Q: What does PBE+U give for cobalt(III) oxide in No. 12?
A: The largest atom-resolved magnetic moment is 2.18 Bohr magnetons, the magnetic polarization J is 0.60 T, the abs((N_↑ − N_↓)/(N_↑ + N_↓)) at E_F is 64 % and the energy gain of the FM state over the most stable alternative spin configuration is 7 meV per magnetic atom.

Task: estimate the r2SCAN result for perovskite mercury titanate in No. 167.
Answer: formation energy -2.09 eV/atom

Q: What does r2SCAN give for Lu3Pd2Al4 in No. 189?
A: The net magnetization is 0.00 μB per atom.

Q: What does HSE06 give for Ag2PbO2 in C2/c?
A: The computed smallest valence-to-conduction band separation at the same k-point is 2.65 eV.

Q: What does r2SCAN give for Cs2KGaP2 in No. 72?
A: The ρ_calc is 3.69 g/cm³, the signed distance to the hull of all other phases (positive above) is 12 meV/atom and the atomization energy per atom is 2.53 eV/atom.

Task: estimate the r2SCAN result for Mg4FeH6 in Cmmm.
Answer: formation energy -0.20 eV/atom

Q: What does r2SCAN+U (U by linear response) give for KMo2F7 in No. 225 (element: Mo)?
A: The energy gap E_g in r2SCAN+U (Hubbard parameter computed with the same functional, without V) is 2.36 eV.

Q: What does PBE give for CaFe2Os2B4 in No. 81?
A: The computed band gap is 0.00 eV.